First-principles data

W substituting for Al at the coincidence interface of Al-terminated θ-CuAl2(001) with Ti(0001), solute at the most open Al position (substitutional), 1.08 nm² per solute, 3:15 matched surface cells, 15° in-plane twist, 0.1% and -3.6% strain on Ti; r²SCAN (remark: not checked against measurements; an idealized interface, with no sites tried inside the Ti; the partner has distorted; the host has moments that may be an artifact; the interface was relaxed in a higher electronic state); segregation energy from a substitutional site in bulk CuAl2 (negative if bound): -0.13 eV
Mn_Al at the Al-terminated θ-CuAl2(001)/O-terminated α-quartz SiO2(0001) coincidence interface, area per solute 1.08 nm², supercell with 3:5 surface cells, rotation angle 15°, in-plane strains in SiO2 of 3.5% and -0.4%; r²SCAN (remark: not checked against measurements; an idealized interface, with no sites tried inside the SiO2; the partner has distorted); segregation energy from a substitutional site in bulk CuAl2 (negative if bound) (most stable site): -0.11 eV
substitutional Ge on Cu sites at the (112)[1-10] symmetric tilt grain boundary of θ-phase CuAl2, segregation site: most compressed Cu, boundary area per solute atom = 0.83 nm²; r²SCAN (remark: not checked against measurements); segregation energy from a substitutional site in bulk CuAl2 (negative if bound): 0.35 eV